DFT results

Crystal, Space group, System, Theory, Remark, Result
Mn-Pd-In compound Mn₃Pd₄In, "I4/mmm, #139", -, MACE-MPA-0 (machine-learned potential), not the ground state, average volume per atom 15.8 A^3/atom
iron cobalt silicide (FeCoSi), "Pnma, #62", +1.2% equibiaxial strain in (010), HISS, -, average DOS within approximately ±0.4 eV of the Fermi level 0.289 states/eV per atom; degree of spin polarisation around E_F -31.77 %; largest local spin magnetic moment μ_spin 2.772 Bohr magnetons
Mg2GeSiP4, I-4, -, hybrid DFT (HSE06), -, computed electronic band gap 2.12 eV
ClInS, "R3m, #160", -, rev-vdW-DF2, -, computed minimum direct band gap 1.776 eV
Si3GeC4, Amm2, -, hybrid DFT (HSE06), -, average volume per atom 11.1 A^3/atom
ordered In₀.₅Al₀.₅P₀.₂₅Sb₀.₇₅, "P-4m2, #115", -, N12, without LO-TO splitting, maximum zone-center phonon frequency (no LO-TO splitting) 335 cm-1
AsLa₄Se₃, "R-3m, #166", -, OFR2, doubtful: it includes the strain energy of another functional's geometry, formation energy -2.07 eV per atom
Mn-Co compound Mn₃Co₅, "Pmm2, #25", -, DFT-PBEsol, -, largest Co–ligand distance in the first coordination shell 2.453 Å
C₂H₆Hg, "P2₁/c, #14", -, HSE06+D3(BJ), -, average volume per atom 10.9 A^3/atom
C3H6N2S, P21/c, at 1 GPa, HSE06+D3(BJ), "doubtful: the cells may differ in a second way, such as a distortion that only some of them made, so their differences needn't come from the stated change; without LO-TO splitting", maximum zone-center phonon frequency (no LO-TO splitting) 3592 cm-1
Co-Ni-Al compound CoNiAl, "P3m1, #156", -, PET-OMat-S (machine-learned potential), -, average volume per atom 12.1 A^3/atom
BiSe2, C2/m, "+1.5% biaxial strain in the (001) plane, other dimensions held", r²SCAN+D3(BJ), doubtful, electron band mass 0.22 m₀
W-Rh compound W₅Rh, "P4/mmm, #123", using the Cr₅Rh cell parameters, MS2, -, average DOS within approximately ±0.2 eV of the Fermi level 0.749 states/eV per atom
In₂SSe₂, "R3m, #160", -, GW (G0W0 from r²SCAN), -, computed electronic band gap 0.86 eV
calcium aluminum telluride (Ca₂Al₂Te₅), "P-3m1, #164", "ε_biax = +1.6% in the (0001) plane, all other strains zero", HSE03, -, computed electronic band gap 0.77 eV
RbPbIBr2, Cmc21, -, PET-OMat-S (machine-learned potential), -, average volume per atom 41.0 A^3/atom
indium fluoride (In₂F₃), "C2/m, #12", +0.75% equibiaxial strain in (001), DFT-PBEsol, -, average volume per atom 18.2 A^3/atom
Al₄CdOSb₄, "R3m, #160", -, SevenNet-0 (machine-learned potential), without LO-TO splitting, maximum zone-center phonon frequency (no LO-TO splitting) 606 cm-1
AsCsK₂O₄, "I-42m, #121", "ε_[110] = +0.5%, uniaxial", Hartree-Fock, -, computed minimum direct band gap 13.32 eV
Co-Ru compound Co₄Ru₅, "I4/mmm, #139", "ε_[110] = +1%, uniaxial", DFT (LDA), -, average DOS within approximately ±0.2 eV of the Fermi level 1.246 states/eV per atom
RuPt5, C2/m, at 16 GPa, AM05, -, average DOS within approximately ±0.2 eV of the Fermi level 1.379 states/eV per atom
Au-In-Bi compound Au₂InBi₂, "P6₃/mmc, #194", at a pressure of 4 GPa, DFT (r2SCAN), -, average volume per atom 25.1 A^3/atom
Fe-Ag compound FeAg₂, "Pnma, #62", -, DFT-PBEsol, -, formation energy 0.28 eV per atom
titanium tantalum silicide (Ti₂Ta₃Si₄), "P2₁/c, #14", using the Hf₂Ta₃Si₄ cell parameters, r²SCAN+SOC, -, average DOS within approximately ±0.4 eV of the Fermi level 0.429 states/eV per atom